{"formula": "Pd4Sn", "sg": "Cmmm", "xc": "vdW-DF", "volume [Å³/atom]": 19.1}
{"formula": "HfN2O6F2", "sg": "P-3m1", "xc": "TASK", "mean electron effective mass [m_e]": 0.90}
{"formula": "Mg2Cd2HgSeTe4", "sg": "Cm", "case": "(010) biaxial strain, ε∥ = -3%, ε⊥ = 0", "xc": "PBEsol", "energy relative to the unstrained cell [meV/atom]": 17.76, "mean in-plane stress, positive in tension [GPa]": -3.078}
{"formula": "In4AsP2Te", "sg": "Cmmm", "xc": "HSE06", "volume [Å³/atom]": 23.2}
{"formula": "LuBr2Cl", "sg": "P1", "xc": "r2SCAN+rVV10", "hole mass (harmonic mean over directions) [m_e]": 1.141}
{"formula": "SrBaAgBi", "sg": "F-43m", "xc": "LDA", "formation energy [eV/atom]": -0.65}
{"formula": "TaW2Mo3", "sg": "P4/mmm", "xc": "r2SCAN", "volume [Å³/atom]": 16.1}
{"formula": "MoNbV4", "sg": "F-43m", "xc": "PET-OMat-S (machine-learned potential)", "lowest optical phonon at the zone centre (negative if imaginary) [cm⁻¹]": 192.4}
{"formula": "Ruddlesden-Popper barium orthostannate", "sg": "I4/mmm", "case": "(001) biaxial strain, ε = -0.8%", "xc": "optB88-vdW", "energy relative to the unstrained cell [meV/atom]": 1.154, "mean in-plane stress, positive in tension [GPa]": -1.488}
{"formula": "InGa2AlAs4", "sg": "Pmm2", "case": "(001) biaxial strain, ε = +0.8%", "xc": "r2SCAN", "energy relative to the unstrained cell [meV/atom]": 1.038, "mean in-plane stress, positive in tension [GPa]": 0.852}
{"formula": "NaYOsH6", "sg": "F-43m", "xc": "PBEsol+D3(BJ)", "lowest optical phonon at the zone centre (negative if imaginary) [cm⁻¹]": 170.1, "mean electronic relative permittivity": 5.493, "long-wavelength refractive index (mean over directions)": 2.344, "birefringence (extraordinary less ordinary index)": 0.000}
{"formula": "Ta2NbN3", "sg": "Cm", "xc": "r2SCAN+SOC", "volume [Å³/atom]": 10.8}
{"formula": "BaRuRhP2", "sg": "I-4m2", "xc": "LDA+SOC", "density of states within about 0.2 eV of the Fermi level [states/eV per atom]": 0.399}
{"formula": "Ti2WZn", "sg": "Fm-3m", "xc": "HSE06", "theoretical band gap [eV]": 0.00}
{"formula": "Cd3ZnS2Te2", "sg": "P3m1", "case": "under 6 GPa pressure", "xc": "PET-MAD-S 1.6 (machine-learned potential)", "remark": "without LO-TO splitting", "highest zone-center phonon frequency [cm-1]": 339}
{"formula": "Mg2In2O5", "sg": "R3m", "xc": "r2SCAN", "lowest optical phonon at the zone centre (negative if imaginary) [cm⁻¹]": 66.28, "mean electronic relative permittivity": 3.661, "long-wavelength refractive index (mean over directions)": 1.913, "birefringence (extraordinary less ordinary index)": -0.060}